Computed values

Formula; Space group; System; Functional; Atomic volume [Å³ per atom]
YLuH4; P4/nmm; 2 + 2 superlattice; WC; 10.7
ordered InP0.8Sb0.2; Imm2; ε_biax = -1.2% in the (100) plane; HISS+SOC; 26.3